Simulation summary

Crystal; Case; Functional; Remark; Mean Born effective charge Z*aa of Zn [e]; Average Zn Born charge Z* parallel to b [e]; Mean Z*cc(Zn) [e]; Mean Born effective charge Z*aa of O [e]; Average O Born charge Z* parallel to b [e]; Mean Z*cc(O) [e]
TiO2 in the rutile structure with Ti partially replaced by Zn and W (1 and 1, respectively, in 16 formula units); minimum-energy configuration among those tried, full stress relaxation, space group 42, ideal-rutile a ≤ b; PBEsol on r2SCAN+rVV10 geometries; not checked against measurements; 2.42; 2.42; 3.10; -3.06; -3.06; -3.63
TiO2 in the rutile structure with Ti partially replaced by Zn and Sb (1 and 2, respectively, in 16 formula units); lowest-energy configuration in the search, zero-stress geometry, symmetry P1, a ≤ b along the parent rutile axes; PBEsol on r2SCAN+rVV10 geometries; "not checked against measurements; the rutile cell can't hold a distortion that may lower it; its symmetry isn't settled"; 2.61; 2.61; 2.62; -2.84; -2.84; -3.41